{"compound": "GaNbO4", "space_group": "P2/c", "method": "TM", "remark": "doubtful: it includes the strain energy of another functional's geometry", "formation energy per atom [eV/atom]": -2.4}
{"compound": "BaPd2Bi3", "space_group": "R-3m", "system": "neutral Ba vacancy, 24-atom cell, from the pure elements", "method": "LDA", "remark": "doubtful: it includes the strain energy of another functional's geometry", "E_form [eV]": 4.4}
{"compound": "Al₅As₂Sb₃", "space_group": "Cm", "method": "HSE06", "calculated widest gap in the density of states around EF [eV]": 1.667, "calculated gap between the highest occupied and lowest unoccupied levels [eV]": 1.667}
{"compound": "ScCrO₄ (scandium chromium oxide)", "space_group": "I4₁/amd", "system": "substitutional vanadium on the Cr site, sublattice concentration 1/6", "method": "r2SCAN", "DOS near EF (about ±0.4 eV) [states/eV per atom]": 0.266, "spin polarisation of the electronic states near the Fermi level [%]": 99.65, "net spin magnetization integrated over the cell [μB]": 5, "highest spin magnetic moment among all atomic sites [μB]": 0.870}
{"compound": "Sc2Se", "space_group": "P63/mmc", "system": "(10-11) surface, 8.9 Å film", "method": "PBEsol", "surface energy [J/m^2]": 1.0}
{"compound": "stannite CZGS", "system": "substitutional Cr on the Ge site (Cr_Ge), sublattice concentration 1/5", "method": "HSE06", "calculated widest gap in the density of states around EF [eV]": 1.199, "calculated gap between the highest occupied and lowest unoccupied levels [eV]": 1.199, "net spin magnetization integrated over the cell [μB]": 2, "highest spin magnetic moment among all atomic sites [μB]": 2.412, "measured": "undoped Cu2ZnGeS4 (stannite, I-42m): band gap 2.25 eV (300 K, direct)"}
{"compound": "Pt-Cu compound PtCu₂", "space_group": "P-3m1", "system": "(11-20) slab, 4.0 Å thick film", "method": "PBEsol", "DOS near EF (about ±0.2 eV) [states/eV per atom]": 0.865}
{"compound": "TiCoSi₄ (titanium cobalt silicide)", "space_group": "R-3m", "system": "(11-20) slab, 3.6 Å thick film", "method": "PBEsol", "surface energy [J/m^2]": 1.8}
{"compound": "Fe8Al2Si", "space_group": "C2/m", "method": "N12", "DOS near EF (about ±0.4 eV) [states/eV per atom]": 1.075, "spin polarisation of the electronic states near the Fermi level [%]": 25.20, "highest spin magnetic moment among all atomic sites [μB]": 1.949}
{"compound": "Pb₅SnS₄Se₂ (10-10)", "space_group": "P-3m1", "system": "3.6 Å thick film", "method": "PBEsol", "surface energy [J/m^2]": 0.5}
{"compound": "Ba₃In₂WO₉ (barium indium tungsten oxide)", "space_group": "P-3m1", "system": "neutral In-on-Ba antisite (In_Ba) (site 2 of 2), 45-atom supercell, elemental reference states", "method": "r2SCAN+rVV10", "E_form [eV]": 5.2}
{"compound": "Ga₂Al₂NP₃", "space_group": "R3m", "system": "neutral P-on-N antisite (P_N), 32-atom supercell, elemental reference states", "method": "HSE06", "remark": "doubtful: it includes the strain energy of another functional's geometry", "E_form [eV]": -0.7}